Calculated properties

Task: estimate the PBEsol result for GaAl2NP2 (space group P3m1).
Answer: volume 17 A^3/atom

Q: What does LDA give for tetragonal WVC (space group I-4m2, No. 119)?
A: The D(E) averaged from about 0.2 eV below to about 0.2 eV above E_F is 0.651 states/eV per atom.

Task: estimate the SCAN result for trigonal BeCdSSe (space group P3m1, No. 156).
Answer: conduction-band effective mass 0.19 mₑ

Task: estimate the PET-OMAD-S (machine-learned potential) result for TaP (space group I41md) (at 2 GPa).
Answer: volume 15 A^3/atom